HSE12s gives RaS₂ (C2/c) (remark: doubtful) an average electron effective mass of 0.43 mₑ.
evGW0@r2SCAN gives Al₃As₅In₅P₃ (Pm) a calculated maximum bandgap in the neighbourhood of the Fermi energy of 1.548 eV and a calculated energy gap between occupied and unoccupied states of 1.548 eV.
DFT-r2SCAN gives Au₂SbTe (R-3m) a calculated electronic band gap of 0.0 eV.
r2SCAN+SOC gives iodine at the sulfur position in Mg₂STe₃Zn₂ (Pm) (1/4 substitution) (remark: doubtful) a substitution energy E_sub of 2.2 eV.
DFT-r2SCAN predicts that tin at the bismuth position in BiIrSe (P2₁3) (1/8 substitution) has a cell length a of 6.331 angstrom, an average distance from the dopant site to its 4 nearest neighbors of 2.680 angstrom and a change in cell volume per atom of -0.638 %.
DFT-r2SCAN gives CMgTi₂ (R3m) an E_f of -0.6 eV/atom.
DFT-r2SCAN gives a neutral missing cobalt atom in CoFeNiPt (I-4m2) (cell size N_atoms = 32) a density of states N(E) averaged over approximately E_F ± 0.4 eV of 0.716 states/eV per atom, a spin polarisation near the Fermi level of -60.30 %, a total magnetic moment per cell of 46.36 μB and a largest atomic spin magnetic moment of 3.228 μB.
DFT-PBEsol gives AcF₆Ga(11-20) (R-3m) (film thickness 3.6 Å) a specific surface energy of 0.4 J/m².